Computed values

1. a-InGaZnO4 obtained at a quenching rate of 270 K ps⁻¹, O atom (bonded to 1 In, 1 Ga and 1 Zn; 3.04 Å from the defect) at an O vacancy (charge 0; the missing O was bonded to 1 In, 1 Ga and 2 Zn; nearest metals Ga at 1.5 Å, Zn at 1.8 Å, In at 2.3 Å, Zn at 2.6 Å and Ga at 3.4 Å): HSE06 on r2SCAN geometries (remark: such values missed their lab check; a learned potential made the glass; the structure isn't a minimum in HSE06; includes a lasting rearrangement of the glass) quadrupole coupling C_Q of ¹⁷O 4.72 MHz